crystal & case & theory & Bader charge of Mo (ground state) [e] & Bader charge of Mo (with the core hole, counting its charge) [e] \\
\hline
Mo(110)-(2×1)-O (θ = 1/2, 3-fold hollow sites) & surface Mo atom (bonded to 2 O and 9 Mo, and to N of the adsorbate; 1.1 Å below the adsorbate-free surface's top heavy atom) beside adsorbed atomic N, coverage 0.89 per nm² & r2SCAN on r2SCAN+rVV10 geometries & 0.92 & 0.46 \\